- B substituting for Ge in plane 4 (site 6, 2 Ge and 2 Si neighbors) at the a-Ti₀.₅₀(Si,Ge)0.50/Si₀.₅Ge₀.₅ interface, wide sample 6: a tunnelling model on r²SCAN (VASP, relaxed) log10 of the contact resistivity in Ω cm² -9.34
- B substituting for Si in plane 3 (site 2, 4 Si neighbors) at the a-Ti₀.₅₀Si₀.₅₀/Si interface, sample 10: a tunnelling model on r²SCAN (our DFT code, unrelaxed) log10 of the contact resistivity in Ω cm² -9.21
- Sb-doped a-Ti₀.₅₀(Si,Ge)0.50/Si₀.₅Ge₀.₅ contact (wide sample 6, dopant on Si site 1 in plane 4, coordination: 1 Ge + 3 Si): a tunnelling model on r²SCAN (VASP, relaxed, k points: 3, spin orbit: False) log10 of the contact resistivity in Ω cm² -9.25
- S substituting for Si in plane 2 (site 1, 4 Si neighbors) at the a-Ti₀.₅₀Si₀.₅₀/Si interface, sample 23: a tunnelling model on HSE06 + SOC log10 of the contact resistivity in Ω cm² -9.35
- gallium replacing silicon at site 1 (surrounded by 2 Ge and 2 Si) in atomic layer 3 of sample 3 of an amorphous Ti₀.₅₀(Si,Ge)0.50 contact on Si₀.₅Ge₀.₅: a tunnelling model on HSE06 + SOC log10 of the contact resistivity in Ω cm² -9.07
- Al-doped a-Ti₀.₅₀(Si,Ge)0.50/Si₀.₅Ge₀.₅ contact (sample 4, dopant on Ge site 3 in plane 5, with 1 Ge and 3 Si neighbors): a tunnelling model on HSE06 + SOC log10 of the contact resistivity in Ω cm² -9.37
- Sb for Si in the film (site 4, with 7 Ti and 3 Si as neighbours) at a contact of amorphous Ti0.50Si0.50 on Si, sample 3: a tunnelling model on HSE06 + SOC log10 of the contact resistivity in Ω cm² -9.31
- Se-doped a-Ti₀.₅₀(Si,Ge)0.50/Si₀.₅Ge₀.₅ contact (sample 4, dopant on Ge site 3 in plane 5, with 1 Ge and 3 Si neighbors): a tunnelling model on HSE06 + SOC log10 of the contact resistivity in Ω cm² -9.36
- In substituting for Si in plane 3 (site 2, 4 Si neighbors) at the a-Ti₀.₅₀Si₀.₅₀/Si interface, sample 9: a tunnelling model on r²SCAN (VASP, relaxed, spin orbit: False) log10 of the contact resistivity in Ω cm² -8.90
- Sn-doped a-Ti₀.₃₃Si₀.₆₇ contact on Si (sample 3, dopant on Si site 1 in the film, next to 4 Si): a tunnelling model on r²SCAN (VASP, relaxed, force limit: 0.01, k points: 4, spin orbit: False) log10 of the contact resistivity in Ω cm² -9.01
- As-doped a-Ti₀.₅₀(Si,Ge)0.50/Si₀.₅Ge₀.₅ contact (sample 7, dopant on Ge site 2 in plane 1, with 2 Ge and 2 Si neighbors): a tunnelling model on r²SCAN (VASP, relaxed) log10 of the contact resistivity in Ω cm² -9.37
- substitutional Ga on Ge site 7 (7 Ti and 1 Ge neighbors) in the film of the amorphous Ti₀.₅₀Ge₀.₅₀/Ge contact (sample 1): a tunnelling model on r²SCAN (VASP, relaxed, force limit: 0.01) log10 of the contact resistivity in Ω cm² -9.10
- P for Ge in plane 2 (site 3, with 1 Ge and 3 Si as neighbours) at a contact of amorphous Ti0.33(Si,Ge)0.67 on Si0.5Ge0.5, sample 3: a tunnelling model on HSE06 + SOC log10 of the contact resistivity in Ω cm² -9.43
- in-film As-on-Si substitution with 4 Ti and 3 Si neighbours at the a-Ti₀.₅₀Si₀.₅₀-on-Si contact (site 11, wide sample 5): a tunnelling model on r²SCAN (VASP, relaxed) log10 of the contact resistivity in Ω cm² -9.13
- Se for Si in plane 2 (site 1, with 4 Si as neighbours) at a contact of amorphous Co0.50Si0.50 on Si, sample 2: a tunnelling model on HSE06 + SOC log10 of the contact resistivity in Ω cm² -9.33
- Ga substituting for Si in plane 2 (site 1, 4 Si neighbors) at the a-Ti₀.₅₀Si₀.₅₀/Si interface, sample 23: a tunnelling model on r²SCAN (VASP, relaxed) log10 of the contact resistivity in Ω cm² -9.14